Au3 Sc1(010) surface in Pmmn, #59, terminated by a half-occupied layer of Au over ScAu
functional: r2SCAN meta-GGA
WF: 4.5 eV

hexagonal GaN, silicon-for-gallium substitution adjacent to a fluorine interstitial defect
functional: HSE06 hybrid DFT
remark: Si_Ga–F_i(+2) can rearrange into a lower defect
total magnetisation (charge state +2): 0 μ_B

C1 O1 Ti4(101) surface in I41md, #109, terminated by O over Ti and Ti2C
functional: r2SCAN meta-GGA
WF: 3.8 eV

B6 C1 Li1(011) surface in Amm2, #38, terminated by B over 2 B and Li and, on the other side, terminated by 2 C over Li
functional: r2SCAN meta-GGA
mean E_surf: 3.17 J/m²
directionally averaged mean tensile surface stress f: -0.5 N/m

zircon (ZrSiO4), yttrium-for-zirconium substitution adjacent to a hydrogen interstitial defect
functional: HSE06 hybrid DFT
total magnetisation (charge state 0): 0 μ_B
total magnetisation (charge state -2): 0 μ_B

Ba4 Hf1 O12 Ru3(0001) surface in R-3m, #166, terminated by 3 O over Ba and Ru, from the bulk band edges
functional: r2SCAN meta-GGA
conduction band minimum below the vacuum level: 4.0 eV

rhombohedral Sb2Se3 in R-3m, (0001) surface, ending in Se over Sb
functional: r²SCAN+rVV10
theoretical surface band gap: 0.15 eV

C6H8CdI2N4(100) surface in C2/c, #15, terminated by H over C
functional: r²SCAN+rVV10
surface energy σ: 0.1 J/m²